Computed values

oxygen vacancy with 2 incorporated fluorine atoms near the interface of amorphous Al2O3 on amorphous InGaZnO4, 1.2 Å from interface 1 on the amorphous Al2O3 side; HISS (remark: one site in one model; shallow levels aren't counted); stable charge across the gap of amorphous InGaZnO4: 0.00 e
an O vacancy with added H near the interface of amorphous SiO2 on amorphous InGaZnO4, 6.4 Å into the amorphous InGaZnO4 from interface 1; HISS (remark: one site in one model; shallow levels aren't counted; the passivant doesn't stay bonded at the defect; includes a wider rearrangement of the stack); stable charge across the gap of amorphous InGaZnO4: 3 e